Computed values

compound, symmetry, theory, cell volume per atom [Å³ per atom]
trigonal HfSiC₂, P3m1, GGA-PBEsol, 13